{"compound": "CaSi2", "space_group": "I41/amd", "method": "r2SCAN+SOC", "density of states within about 0.4 eV of the Fermi level [states/eV per atom]": 0.262}
{"compound": "Zn₄STe₃", "space_group": "Amm2, #38", "method": "HSE", "theoretical widest gap near the Fermi level [eV]": 1.454, "theoretical gap between filled and empty levels [eV]": 1.454}
{"compound": "AgInBi", "space_group": "Immm, #71", "system": "(001) surface plane, film thickness 11.7 Å", "method": "r2SCAN+SOC", "work function [eV]": 4.27}
{"compound": "Ti₂Al₃", "system": "thin film exposing the (100) face, approximately 8 Å thick, {110} in cubic notation, with germanium replacing the outermost aluminum", "method": "r²SCAN", "density of states within about 0.2 eV of the Fermi level [states/eV per atom]": 0.689}
{"compound": "InAl2N2P", "space_group": "Cm", "system": "As substituting for N (site 3 of 4), 1 in 12", "method": "SevenNet-0 (machine-learned potential)", "substitution energy [eV]": 1.36}
{"compound": "KBr3", "space_group": "R-3m", "system": "neutral Br vacancy (4-fold site), 32-atom cell", "method": "r²SCAN", "net spin moment of the cell [μB]": 1, "largest spin moment on one atom [μB]": 0.426}
{"compound": "CdAg₁₁Al₂₀", "space_group": "I4̄m2, #119", "method": "HSE", "density of states within about 0.4 eV of the Fermi level [states/eV per atom]": 0.323}
{"compound": "Al₄Zr₄TeSe₃", "space_group": "I4mm, #107", "method": "r²SCAN", "density [g/cm³]": 5.420, "mean distance to the nearest neighbour [Å]": 2.634, "lattice constant a [Å]": 6.388, "lattice constant c [Å]": 12.57, "mean distance from Te to its 9 nearest neighbours [Å]": 3.035, "mean distance from Se to its 9 nearest neighbours [Å]": 2.998}
{"compound": "MgHfPt₂Sb₂", "space_group": "I4̄2d, #122", "method": "r²SCAN", "lattice constant a [Å]": 6.331, "lattice constant c [Å]": 12.71, "density [g/cm³]": 10.91, "mean distance to the nearest neighbour [Å]": 2.725, "shortest distance between two atoms [Å]": 2.695}
{"compound": "U₂SbAsSe₂", "space_group": "P2₁/m, #11", "method": "GGA-PBEsol", "energy of formation [eV per atom]": -0.82}
{"compound": "Hf₂VPd₂Ni₂As₄", "space_group": "Pm, #6", "system": "zinc dopant on a palladium site (Zn(Pd)) (10-fold site), sublattice concentration 1/6", "method": "r²SCAN", "lattice constant a [Å]": 6.385, "lattice constant b [Å]": 3.845, "lattice constant c [Å]": 7.321, "mean distance from the doped site to its 10 nearest neighbours [Å]": 2.817, "change in volume per atom [%]": 0.424}
{"compound": "yttrium disilicide", "space_group": "P6/mmm, #191", "system": "lithium dopant on a silicon site (Li(Si)), sublattice concentration 1/16", "method": "r²SCAN", "lattice constant a [Å]": 4.078, "lattice constant c [Å]": 3.977, "mean distance from the doped site to its 3 nearest neighbours [Å]": 2.355, "change in volume per atom [%]": -0.299}
{"compound": "ScRhAu2", "space_group": "I4/mmm", "method": "r²SCAN", "volume [Å³ per atom]": 16.6}
{"compound": "Sc4ZrRu5", "space_group": "P4/mmm", "system": "(110) surface, 9.0 Å film", "method": "HSE", "remark": "doubtful: it includes the strain energy of another functional's geometry", "surface energy [J/m²]": 2.20}
{"compound": "Cu2HfSe3", "space_group": "P21/m", "method": "r²SCAN", "volume [Å³ per atom]": 21.3}
{"compound": "Zr₂Ge", "space_group": "I4/mcm, #140", "method": "MACE-MPA-0 (machine-learned potential)", "elastic constant C44 [GPa]": 87.14, "Poisson's ratio (Hill average)": 0.233, "longitudinal speed of sound in a polycrystal [km/s]": 5.519, "transverse speed of sound in a polycrystal [km/s]": 3.255, "elastic Debye temperature [K]": 394.6}
{"compound": "ZrNi₂Ga", "system": "thin film exposing the (110) face, approximately 8 Å thick", "method": "GGA-PBEsol", "work function [eV]": 3.89}
{"compound": "rubidium bromide", "space_group": "R3m, #160", "method": "GGA-PBEsol", "shear modulus (Hill average) [GPa]": 6.38, "Young's modulus (Hill average) [GPa]": 16.57, "elastic constant C11 [GPa]": 19.37, "elastic constant C12 [GPa]": 9.87, "elastic constant C13 [GPa]": 9.65, "elastic constant C33 [GPa]": 26.89, "experimental value": "RbBr (Fm-3m): shear modulus = 6.5 GPa (polycrystal, 298 K); RbBr (NaCl structure, Fm-3m): Young's modulus = 16.71 GPa (polycrystal, 298 K, Voigt-Reuss-Hill average of single-crystal constants, from single-crystal elastic constants)"}
{"compound": "A15 V₃Al", "system": "mercury dopant on an aluminum site (Hg(Al)), sublattice concentration 1/8", "method": "GGA-PBEsol", "density of states within about 0.4 eV of the Fermi level [states/eV per atom]": 1.408, "net spin moment of the cell [μB]": 0.000, "largest spin moment on one atom [μB]": 0.000}
{"compound": "TiNi₂Cu", "space_group": "Pmmn, #59", "system": "(100) surface plane, film thickness 8.3 Å", "method": "PET-OMat-S (machine-learned potential)", "surface energy [J/m²]": 1.94}
{"compound": "WHg2TlF6", "space_group": "Immm", "system": "S substituting for F (site 1 of 2), 1 in 18", "method": "HISS", "density of states within about 0.4 eV of the Fermi level [states/eV per atom]": 0.212}
{"compound": "Bi3Se3O", "space_group": "P63/m", "method": "r²SCAN", "volume [Å³ per atom]": 28.6}
{"compound": "Pt₃Al₂", "space_group": "P6₃/mmc, #194", "method": "PET-OMat-S (machine-learned potential)", "lowest optical phonon at the zone centre (negative if imaginary) [cm⁻¹]": -29.52}
{"compound": "TaMo₄CN₄", "space_group": "P3m1, #156", "system": "oxygen dopant on a carbon site (O(C)), sublattice concentration 1/4", "method": "HSE", "density of states within about 0.4 eV of the Fermi level [states/eV per atom]": 0.332}
{"compound": "TiSi₆C₇", "space_group": "Imm2, #44", "method": "HISS", "theoretical widest gap near the Fermi level [eV]": 2.445, "theoretical gap between filled and empty levels [eV]": 2.445}
{"compound": "Pt₅ZnAl₂", "space_group": "Cmmm, #65", "method": "r²SCAN", "density of states within about 0.4 eV of the Fermi level [states/eV per atom]": 0.193}
{"compound": "Hf₂ZrC₃", "space_group": "C2/m, #12", "system": "neutral vacant carbon site (Va(C)) (next to 3 Hf and 3 Zr), 24-atom simulation cell, with respect to the elemental phases", "method": "HSE", "remark": "doubtful: it includes the strain energy of another functional's geometry", "defect formation energy [eV]": 1.36}
{"compound": "Na₂HfI₆", "space_group": "R3̄, #148", "method": "rev-vdW-DF2", "hole mass (harmonic mean over directions) [m_e]": 0.597}
{"compound": "Ba4As2ClI", "space_group": "P2/m", "system": "neutral As interstitial, 32-atom cell, from the pure elements", "method": "MACE-MPA-0 (machine-learned potential)", "defect formation energy [eV]": 0.55}
{"compound": "double perovskite Ca₂CoTeO₆", "system": "neutral vacant oxygen site (Va(O)) (site 1 of 3), 40-atom simulation cell", "method": "r2SCAN+rVV10", "net spin moment of the cell [μB]": 12, "largest spin moment on one atom [μB]": 2.602}
{"compound": "Zr₂GaC", "space_group": "R3m, #160", "method": "PET-OMat-S (machine-learned potential)", "lowest optical phonon at the zone centre (negative if imaginary) [cm⁻¹]": 89.65}
{"compound": "Pt₈PdCu₂", "space_group": "P1̄, #2", "system": "neutral vacant copper site (Va(Cu)), 33-atom simulation cell", "method": "r²SCAN", "density of states within about 0.4 eV of the Fermi level [states/eV per atom]": 1.135}